Computed values

| Crystal | Space group | System | Theory | Remark | Result |
|---|---|---|---|---|---|
| Br2 Cl4 Cs1 Li1 Te1 | C2 | - | SevenNet-l3i5+D3(BJ) (machine-learned potential) | - | Hill shear modulus 3.85 GPa; isotropic Young's modulus in the Voigt–Reuss–Hill (VRH) scheme 10.46 GPa; largest normal-mode wavenumber at the simulation cell's Brillouin-zone center 318.0 cm⁻¹; ΔH_mix relative to CsLiTeCl6 (P312) and CsLiTeBr6 (P312) -8.556 meV atom⁻¹; VRH Poisson's ratio 0.357; longitudinal sound velocity vl (polycrystalline) 2.367 km/s |
| anti-K2NiF4-type Ca4Bi2O | - | neutral Ca vacancy defect (10-fold site), 35-atom supercell, elemental reference states | rMS-RPBEl | doubtful: it includes the strain energy of another functional's geometry | E_f 3.42 eV |
| SrZn2P2 | I4/mmm | Ag substituting for Zn, 1 in 10 | vdW-DF2 | - | substitution energy 0.79 eV |
| In1 Pd3 Sn4 Sr2 | P-4m2 | - | TM | - | average DOS within approximately ±0.4 eV of the Fermi level 0.439 states/eV per atom |
| ZnAl2O4 spinel | Fd-3m | Au substituting for Al, 1 in 16 | PBEsol | doubtful | calculated largest spacing between adjacent energy levels near the Fermi level 1.489 eV |
| Pt2Ni5 | C2/m | - | MEAM (force field) | - | volume 12.1 Å³ per atom |
| Ag2 Cr2 S6 Sn1 | C2/m | (110) face, 10.3-Å-thick slab | r²SCAN | - | electron affinity χ 4.95 eV |
| Y3NiIn3Si2 | P31m | neutral Y vacancy, 27-atom cell, from the pure elements | PBEsol | - | E_f 2.95 eV |
| Se6 Sn1 V1 Zr1 | Cm | - | LDA | - | average DOS within approximately ±0.2 eV of the Fermi level 0.556 states/eV per atom; spin polarization near the Fermi level 47.44 %; largest local magnetic moment (spin contribution) 0.957 μB |
| TaAg3 | P4/mmm | - | PBEsol | - | calculated VBM–CBM gap 0.00 eV |
| BeP2 | P21/c | (001) surface, 3.4 Å film | HSE06 | - | calculated lowest direct band-gap energy E_dir 1.455 eV |
| D019 Ti3Sn | P63/mmc | V substituting for Sn, 1 in 6 | HSEsol+SOC | - | average DOS within approximately ±0.4 eV of the Fermi level 0.720 states/eV per atom |
| B2 Fe3 | Immm | - | MACE-MPA-0 (machine-learned potential) | - | volume 8.8 Å³ per atom |
| Ca3 Cu2 P4 Zn2 | P-3m1 | neutral H interstitial, 44 atoms per supercell | HSE06 | - | calculated largest spacing between adjacent energy levels near the Fermi level 0.652 eV; calculated highest occupied to lowest unoccupied eigenvalue gap 0.000 eV |
| HgFeC4N4S4 | I-4 | B substituting for C, 12.5% B | PBEsol | - | average DOS within approximately ±0.4 eV of the Fermi level 0.186 states/eV per atom; spin polarization near the Fermi level -99.01 %; total magnetization of the cell 9 μB; largest local magnetic moment (spin contribution) 3.311 μB |
| C3 Hf2 Nb1 | P-3m1 | Ti substitutional on Hf, 1/8 substitution | HSE06 | - | average DOS within approximately ±0.4 eV of the Fermi level 0.196 states/eV per atom |